Calculated properties

[r²SCAN on HSE06 geometries] beta-SiC, Cr_Si, 3C polytype, charge +1, spin 1/2, about D2d symmetry, nucleus: Si with 4 C at 1.88 to 1.92 Å, 3.09 Å from the atom with the most spin, mean of 4 alike: atomic spin population (Voronoi partitioning) = -0.003 electrons
[DD-PBE0 on HSE06 geometries] hafnium zirconium oxide (HfZrO4) (Pc), (Ga_Hf + Si_Hf) complex, polar orthorhombic phase, Hf and Zr in alternate (001) planes, charge 0, spin 1/2, about C1 symmetry, nucleus: Zr with 7 O at 2.04 to 2.33 Å, 3.45 Å from the atom with the most spin (remark: a lower, rearranged state exists): atomic spin population (Voronoi partitioning) = -0.002 electrons
[DD-PBE0 on HSE06 geometries] monoclinic HfO2 (P21/c), Sn on Hf's site next to interstitial N, charge +2, spin 1/2, about C1 symmetry, nucleus: Hf with 7 O at 2.02 to 2.24 Å and 1 N at 2.60 Å, 2.6 Å from the atom with the most spin: atomic spin population (Voronoi partitioning) = 0.001 electrons
[DD-PBE0 on HSE06 geometries] baddeleyite (ZrO2), Ru_Zr, charge 0, spin 1, about C1 symmetry, nucleus: Ru with 6 O at 1.89 to 2.17 Å, part of the defect and with the most spin: atomic spin population (Voronoi partitioning) = 1.569 electrons
[PBEsol on HSE06 geometries] HfSiO4 (I41/amd), F on O's site next to a vacancy of O, charge 0, spin 1/2, about Cs symmetry, nucleus: Hf with 7 O at 2.08 to 2.27 Å, 2.98 Å from the atom with the most spin (remark: this charge is never the stable one): atomic spin population (Voronoi partitioning) = 0.064 electrons
[r²SCAN on HSE06 geometries] zinc-blende GaP (F-43m), Ti on Ga's site, charge -1, spin 1, about Td symmetry, nucleus: Ga with 4 P at 2.33 to 2.37 Å, 3.87 Å from the atom with the most spin, mean of 12 alike: atomic spin population (Voronoi partitioning) = 0.015 electrons
[PBEsol on HSE06 geometries] diamond cubic Si, (Au_Si + Te_Si) complex, charge 0, spin 1/2, about Cs symmetry, nucleus: Si with 3 Si at 2.32 Å and 1 Au at 2.35 Å, 2.35 Å from the atom with the most spin: atomic spin population (Voronoi partitioning) = 0.019 electrons
[r²SCAN on HSE06 geometries] Ge-I, W_Ge, at the measured lattice, charge -1, spin 1/2, about D2d symmetry, nucleus: Ge with 4 Ge at 2.45 Å, 6.17 Å from the atom with the most spin, mean of 4 alike: atomic spin population (Voronoi partitioning) = 0.005 electrons